We ran r2SCAN+rVV10 on MgSbSe$_{2}$Br (space group C2/m) and found that its Sb 5s orbital occupancy per atom is 1.9, its band center ε_5s − E$_{VBM}$ of occupied Sb states is -8.05 eV, its Sb 5p orbital occupancy per atom is 2.4, its Se 4p orbital occupancy per atom is 4.7, its band center ε_4p − E$_{VBM}$ of occupied Se states is -2.34 eV and its Br 4p orbital occupancy per atom is 5.7.
When La$_{2}$PtSn$_{2}$ (space group C2/m) is calculated with r2SCAN, the Sn 5s orbital occupancy per atom is 1.4, the occupied Sn 5s band center relative to the Fermi level is -7.54 eV, the Sn 5p orbital occupancy per atom is 2.8 and the occupied Sn 5p band center relative to the Fermi level is -2.40 eV.
We ran r2SCAN+rVV10 on Tl$_{5}$NbS$_{4}$Cl$_{2}$ (space group Amm2) and found that its Tl 6s orbital occupancy per atom is 1.9, its band center ε_6s − E$_{VBM}$ of occupied Tl states is -4.09 eV, its Tl 6p orbital occupancy per atom is 0.9, its Nb 4d orbital occupancy per atom is 3.8, its S 3p orbital occupancy per atom is 4.5 and its band center ε_3p − E$_{VBM}$ of occupied S states is -2.08 eV.
We ran r2SCAN+rVV10 on In$_{2}$GaSnSe$_{6}$ (space group C2/c) and found that its Sn 5s orbital occupancy per atom is 1.7, its occupied Sn 5s band center relative to the Fermi level is -6.38 eV, its Sn 5p orbital occupancy per atom is 1.8, its Se 4p orbital occupancy per atom is 4.5 and its occupied Se 4p band center relative to the Fermi level is -3.01 eV.